Calculated properties

When solid Ni(S2CNEt2)2 (molecular crystal, space group P21/c, 2 formula units per primitive cell) is calculated with rev-vdW-DF2, the average Ni–S bond length is 2.199 Å, the closest approach of sulfur and hydrogen atoms in different molecules is 2.83 Å, the closest approach of carbon and hydrogen atoms in different molecules is 2.72 Å, the min. intermol. S-S dist. is 3.71 Å and the closest approach of nickel and carbon atoms in different molecules is 3.47 Å.

When a perovskite cell of 8 BaTiO<sub>3</sub> units with 3 of its titanium atoms replaced by zirconium (one quasi-random cell, stress-free, space group Cm, pseudocubic axes a ≤ b ≤ c) is calculated with DFT (PBEsol) (remark: the same calculation in PBEsol on the r2SCAN+rVV10 structure missed its lab check), the high-frequency dielectric constant along a is 5.51, the high-frequency dielectric constant along b is 5.36 and the high-frequency dielectric constant along c is 5.36.

We ran RPBE//rev-vdW-DF2 on Al(N(CH<sub>3</sub>)<sub>2</sub>)I(ad) dissociation to AlI(ad) + N(CH<sub>3</sub>)<sub>2</sub>(ad) over Al<sub>3</sub>Ti(110) with Al termination (remark: this method puts whole depositions too far uphill) and found that its ΔE of reaction with adsorbates at infinite separation is 0.37 eV.

When polar Pca2₁ ZrO<sub>2</sub> with cation-site fractions of 6.25% La and 6.25% Nb ((001) film at +2% biaxial strain, one quasi-random Zr28La2Nb2O64 cell, single domain, axis 1 the long one and 3 along the polarization as counted from fluorite) is calculated with r2SCAN+rVV10, the clamped-ion piezoelectric stress constant e33 is 0.60 C m⁻², the e33 (internal-strain contribution) is -3.28 C m⁻² and the clamped-ion elastic modulus C33 is 400 GPa.

When CH<sub>3</sub>/TiN(100) with mixed N/Ti termination is calculated with rev-vdW-DF2, the shortest C–Ti bond length between adsorbate and surface is 2.18 Å and the C–H bond length in the adsorbate is 1.10 Å.

When N<sub>2</sub>O on bare, buckled-dimer Si<sub>0.5</sub>Ge<sub>0.5</sub>(100) with p(2×2) periodicity (coverage 0.82 per nm², intact) is calculated with HSE06-D3//r2SCAN+rVV10 (remark: the same calculation in r2SCAN+rVV10 missed its lab check; one random arrangement of the alloy; at best metastable, as a reacted form is lower in r2SCAN+rVV10), the electronic adsorption energy ΔE<sub>ads</sub>, exothermic negative is -0.24 eV.

When the K–Sb pair (neutral atoms, isolated) (lowest electronic state found, positive if the Sb end is positive) is calculated with scalar-relativistic r2SCAN, the dipole at 1.2 Å internuclear separation is -6.27 D, the dipole at 1.3 Å internuclear separation is -6.37 D, the dipole at 1.4 Å internuclear separation is -6.38 D, the dipole at 1.5 Å internuclear separation is -6.37 D, the dipole at 1.6 Å internuclear separation is -6.37 D and the dipole at 1.8 Å internuclear separation is -6.42 D.

We ran DFT (PBEsol) on a random distribution of O on the N sublattice of TaN (P-6m2) (2.9 per 100 lattice sites, or 6% of the N sites) and found that its density of states at the Fermi level is 0.065 states/(eV atom).